DFT (r2SCAN) run on tetragonal BaVNiP2 (I-4m2, #119) (remark: metallic, and in good metals electrons carry most of the heat) finished: bulk-to-shear modulus ratio = 1.75, longitudinal sound velocity vL = 5.12 km s⁻¹, transverse speed of sound = 2.91 km s⁻¹, average sound velocity = 3.24 km s⁻¹, TD = 358 K, κ_min = 0.84 W/(m·K)
DFT (r2SCAN) run on monoclinic Sr3Pd2Zn4 (C2/m, #12) (remark: metallic, and in good metals electrons carry most of the heat) finished: bulk-to-shear modulus ratio = 2.66, longitudinal sound velocity vL = 3.55 km s⁻¹, transverse speed of sound = 1.77 km s⁻¹, average sound velocity = 1.99 km s⁻¹, TD = 204 K, κ_min = 0.47 W/(m·K)
DFT (r2SCAN) run on orthorhombic Zr6IrZn5 (Cmmm, #65) (remark: metallic, and in good metals electrons carry most of the heat) finished: bulk-to-shear modulus ratio = 3.06, longitudinal sound velocity vL = 4.73 km s⁻¹, transverse speed of sound = 2.26 km s⁻¹, average sound velocity = 2.54 km s⁻¹, TD = 287 K, κ_min = 0.74 W/(m·K)
DFT (r2SCAN) run on hexagonal PdAg2F (P-6m2, #187) (remark: metallic, and in good metals electrons carry most of the heat) finished: bulk-to-shear modulus ratio = 4.15, longitudinal sound velocity vL = 4.04 km s⁻¹, transverse speed of sound = 1.73 km s⁻¹, average sound velocity = 1.95 km s⁻¹, TD = 237 K, κ_min = 0.70 W/(m·K)
DFT (r2SCAN) run on Sc6Ag5In (Cmmm) (remark: metallic, and in good metals electrons carry most of the heat) finished: bulk-to-shear modulus ratio = 2.38, longitudinal sound velocity vL = 4.62 km s⁻¹, transverse speed of sound = 2.40 km s⁻¹, average sound velocity = 2.69 km s⁻¹, TD = 293 K, κ_min = 0.70 W/(m·K)
DFT (r2SCAN) run on IrSe2 (Pnma) finished: bulk-to-shear modulus ratio = 1.84, longitudinal sound velocity vL = 4.54 km s⁻¹, transverse speed of sound = 2.55 km s⁻¹, average sound velocity = 2.84 km s⁻¹, TD = 312 K, κ_min = 0.73 W/(m·K)
r²SCAN+rVV10 run on tetragonal CsAuBr3 perovskite (I4/mmm, #139) finished: bulk-to-shear modulus ratio = 2.21, longitudinal sound velocity vL = 2.34 km s⁻¹, transverse speed of sound = 1.24 km s⁻¹, average sound velocity = 1.39 km s⁻¹, TD = 129 K, κ_min = 0.26 W/(m·K)
r²SCAN+U+rVV10 run on Mg3MnCl8 (R-3m) finished: bulk-to-shear modulus ratio = 1.75, longitudinal sound velocity vL = 4.06 km s⁻¹, transverse speed of sound = 2.31 km s⁻¹, average sound velocity = 2.57 km s⁻¹, TD = 272 K, κ_min = 0.61 W/(m·K)
r²SCAN+rVV10 run on monoclinic AuTeI (P21/c, #14) finished: bulk-to-shear modulus ratio = 2.31, longitudinal sound velocity vL = 2.02 km s⁻¹, transverse speed of sound = 1.06 km s⁻¹, average sound velocity = 1.18 km s⁻¹, TD = 110 K, κ_min = 0.22 W/(m·K)
DFT (r2SCAN) run on AgMn4Se8 (F-43m) (remark: metallic, and in good metals electrons carry most of the heat) finished: bulk-to-shear modulus ratio = 3.06, longitudinal sound velocity vL = 3.57 km s⁻¹, transverse speed of sound = 1.70 km s⁻¹, average sound velocity = 1.92 km s⁻¹, TD = 202 K, κ_min = 0.49 W/(m·K)
DFT (r2SCAN) run on Ag2MgSiSe3S (Cm) finished: bulk-to-shear modulus ratio = 3.54, longitudinal sound velocity vL = 4.08 km s⁻¹, transverse speed of sound = 1.85 km s⁻¹, average sound velocity = 2.08 km s⁻¹, TD = 214 K, κ_min = 0.52 W/(m·K)
DFT (r2SCAN) run on monoclinic MnNiP4 (P2/m, #10) (remark: metallic, and in good metals electrons carry most of the heat) finished: bulk-to-shear modulus ratio = 1.24, longitudinal sound velocity vL = 8.34 km s⁻¹, transverse speed of sound = 5.19 km s⁻¹, average sound velocity = 5.72 km s⁻¹, TD = 723 K, κ_min = 1.9 W/(m·K)
DFT (r2SCAN) run on tetragonal Tl-2212 (I4/mmm, #139) finished: bulk-to-shear modulus ratio = 2.38, longitudinal sound velocity vL = 4.47 km s⁻¹, transverse speed of sound = 2.32 km s⁻¹, average sound velocity = 2.59 km s⁻¹, TD = 311 K, κ_min = 0.82 W/(m·K) [observed: Debye temperature 250 K (calorimetric, low-temperature limit, approximate)]
DFT (r2SCAN) run on orthorhombic Sr2AgSn6 (Amm2, #38) (remark: metallic, and in good metals electrons carry most of the heat) finished: bulk-to-shear modulus ratio = 1.69, longitudinal sound velocity vL = 3.50 km s⁻¹, transverse speed of sound = 2.01 km s⁻¹, average sound velocity = 2.24 km s⁻¹, TD = 216 K, κ_min = 0.44 W/(m·K)
DFT (r2SCAN) run on tetragonal MgNi4In8 (I4/mmm, #139) (remark: metallic, and in good metals electrons carry most of the heat) finished: bulk-to-shear modulus ratio = 3.04, longitudinal sound velocity vL = 3.99 km s⁻¹, transverse speed of sound = 1.91 km s⁻¹, average sound velocity = 2.15 km s⁻¹, TD = 242 K, κ_min = 0.62 W/(m·K)
DFT (r2SCAN) run on tetragonal Sr2Ga7Ge (P-4m2, #115) (remark: metallic, and in good metals electrons carry most of the heat) finished: bulk-to-shear modulus ratio = 2.19, longitudinal sound velocity vL = 4.03 km s⁻¹, transverse speed of sound = 2.15 km s⁻¹, average sound velocity = 2.40 km s⁻¹, TD = 258 K, κ_min = 0.61 W/(m·K)